Calculations on Ag3Cl4OY in P4/nmm, #129 with r2SCAN yield a magnetic moment per atom of 0.00 μ_B/atom. Calculations on Ag3InGa2Se6 in I-4 with r²SCAN+rVV10 yield a magnetic moment per atom of 0.00 μ_B/atom. Calculations on Dy2MgCu2 in P4/mbm with r2SCAN (remark: 4f moments left out) yield a magnetic moment per atom of 0.00 μ_B/atom. Calculations on ordered W0.5Mo0.5O2 in I4_1md, #109 with r²SCAN+U yield a magnetic moment per atom of 0.67 μ_B/atom. Calculations on ordered K0.875Na0.125NbO2F2 in P1, #1 with r²SCANh yield a magnetic moment per atom of 0.00 μ_B/atom. With r²SCAN+rVV10, we obtain for GaIrSe3 in P-3m1, #164 a magnetic moment per atom of 0.00 μ_B/atom. With r2SCAN, we obtain for Ba4Mn2O7 in Cmce, #64 a magnetic moment per atom of 0.00 μ_B/atom. With PBEsol, we obtain for perovskite O3SrV (remark: the magnetic order is undecided) a magnetic moment per atom of 0.04 μ_B/atom. Calculations on BaSr2HgHf2Zr2O12 in C2 with r2SCAN yield a magnetic moment per atom of 0.00 μ_B/atom. Calculations on CdZn(CN2)2 in I-42d with r²SCAN+rVV10 yield a magnetic moment per atom of 0.00 μ_B/atom. Calculations on FeCo4Al in C2/m with r2SCAN yield a magnetic moment per atom of 1.61 μ_B/atom. Calculations on Ag3O2Rb6 in P-3m1, #164 with rev-vdW-DF2 yield a magnetic moment per atom of 0.00 μ_B/atom. With r2SCAN, we obtain for CaHfO7Si2 in C2, #5 a magnetic moment per atom of 0.00 μ_B/atom. With r2SCAN, we obtain for Th2SnGeTe2 in P4/nmm a magnetic moment per atom of 0.00 μ_B/atom. Calculations on Ni3Be2Si2 in R-3m with r2SCAN yield a magnetic moment per atom of 0.00 μ_B/atom. Calculations on AlBe3CuO5 in P6_3mc, #186 with r2SCAN yield a magnetic moment per atom of 0.00 μ_B/atom. Calculations on MnN2Sn in Pna2_1, #33 with HSE06 yield a magnetic moment per atom of 0.00 μ_B/atom. With r²SCAN+rVV10, we obtain for Cs4Mg3Hg3Te8 in C2 a magnetic moment per atom of 0.00 μ_B/atom. With r²SCAN+rVV10, we obtain for O8Sr7Y in Fm-3m, #225 a magnetic moment per atom of 0.00 μ_B/atom. Calculations on SnO2 (tin(IV) oxide) in I-43m, #217 with r²SCAN+rVV10 yield a magnetic moment per atom of 0.00 μ_B/atom. With r2SCAN, we obtain for CN2NbTi2 in P6_3mc, #186 a magnetic moment per atom of 0.00 μ_B/atom. With r2SCAN, we obtain for CaIr3OsY in R3m, #160 a magnetic moment per atom of 0.00 μ_B/atom. Calculations on PbSnGeTe3 in Cm with r2SCAN yield a magnetic moment per atom of 0.00 μ_B/atom. Calculations on Rb2Te3Zr in P2_1/c, #14 with r2SCAN yield a magnetic moment per atom of 0.00 μ_B/atom. Calculations on Ge3S5Se in P31m, #157 with r²SCAN+rVV10 yield a magnetic moment per atom of 0.00 μ_B/atom. With PBEsol, we obtain for LaSTe2 in Cmcm, #63 a magnetic moment per atom of 0.00 μ_B/atom. Calculations on Ge2Hf7N10 in P-3m1, #164 with r2SCAN yield a magnetic moment per atom of 0.00 μ_B/atom. With r²SCAN+rVV10, we obtain for GeP3 (germanium triphosphide) in R-3m, #166 a magnetic moment per atom of 0.00 μ_B/atom. With r2SCAN, we obtain for GaMnRh2 in Fm-3m, #225 a magnetic moment per atom of 0.00 μ_B/atom. Calculations on NbReTe in F-43m, #216 with r2SCAN yield a magnetic moment per atom of 0.00 μ_B/atom. Calculations on Al5Si3 in Imma, #74 with r2SCAN yield a magnetic moment per atom of 0.00 μ_B/atom. With PBEsol, we obtain for HfTiNbTc in F-43m a magnetic moment per atom of 0.00 μ_B/atom.